Computed values

* Mg7InSn2 (I4/mmm), (100) surface, 9.6 Å film: MS-B86bl (remark: doubtful: it includes the strain energy of another functional's geometry) specific surface energy 0.58 J/m2
* K2AuMnBr6 (P-1), Cs substituting for K, 1 in 6: r2SCAN energy of substitution -0.27 eV
* Zr5NbC5 (C2/m): SevenNet-0 (machine-learned potential) formation enthalpy -0.74 eV atom⁻¹
* A15 Ti3Pt, palladium on the platinum site, 1 in 8: HSEsol DOS near EF (about ±0.4 eV) 0.835 states/eV per atom
* WFe4Zn (F-43m): HSE06 DOS near EF (about ±0.4 eV) 0.415 states/eV per atom, DOS spin polarization near EF 5.56 %, largest local spin magnetic moment μ_spin 2.752 μ_B
* Y4N2STe2 (C2/m): r2SCAN average nearest-neighbor distance around Te (CN = 6) 3.237 Å
* ilmenite NiTiO3 (R-3), Cu substituting for Ni, 12.5% Cu: PBEsol (remark: not the ground state; doubtful: the cell isn't fully relaxed) cell spin magnetic moment 13 μ_B, largest local spin magnetic moment μ_spin 1.504 μ_B
* LaIr4Ge6 (I-42m), (001) surface, 4.5 Å film: MVS (remark: doubtful) E_vac − EF 5.00 eV